Calculated properties

At the HSE06 hybrid DFT level, a (100) film of HfRhSi (~13 Å thick, outermost Hf replaced by Nb) shows a work function of 3.52 eV.
According to r2SCAN+rVV10, Pd substituting for Ni in cubic ZrNi₄In (F4̄3m) (1/16 substitution) has a density of states within about 0.4 eV of the Fermi level of 0.785 states/eV per atom.
According to mBEEF, triclinic SrCaWO₅ (P1) has a formation energy of -2.92 eV per atom.
At the HISS level, N substituting for O (site 1 of 4) in monoclinic CdZn₆O₇ (C2) (14.3% N doping) shows a theoretical widest gap near the Fermi level of 2.190 eV, a theoretical gap between filled and empty levels of 2.190 eV, a net spin moment of the cell of 1 μB and a largest spin moment on one atom of 0.654 μB.
At the HSEsol level, the (010) facet of orthorhombic SrMg₅In₂ (Immm) (4.3 Å thick film) shows a work function of 3.17 eV.
According to MS-B86bl, a neutral vacant Zr site (site 1 of 2) in orthorhombic Zr₃NbC₄ (Cmmm) (32 atoms/cell) has a density of states within about 0.4 eV of the Fermi level of 0.234 states/eV per atom.
At the HISS level, the (112̄0) facet of hexagonal ZrAuCu (P6̄m2) (11.2 Å thick film) shows a theoretical band gap of 0.00 eV.
At the r2SCAN meta-GGA level, tetragonal Mo₃Cr₄ (I4/mmm) shows a volume of 13.3 Å³ per atom.
At the r2SCAN meta-GGA level, Ag substituting for Pt in tetragonal CoPt₂Ni₉ (P4/mmm) (1/8 substitution) shows a substitution energy of 1.21 eV.
At the r2SCAN meta-GGA level, the (11-20) surface of ZrNiSi (P63mc) (4.0 Å film) (remark: doubtful: it includes the strain energy of another functional's geometry) shows a surface energy of 2.30 J/m².
At the r2SCAN+SOC level, the (10-10) surface of Pt5Al (P-62m) (12.4 Å film) shows a density of states within about 0.2 eV of the Fermi level of 0.902 states/eV per atom.
At the HSEsol level, the (010) facet of orthorhombic Ti₃Sn (Cmcm) (10.4 Å thick film) shows a work function of 4.12 eV.